Simulation summary

According to PBEsol, harmonic, SnAgTm (P-62m, no. 189) has a mean force constant of Sn (PBEsol) of 135 N/m. According to PBEsol, harmonic, SnIrEr (P-62m, no. 189) has a mean force constant of Sn (PBEsol) of 155 N/m.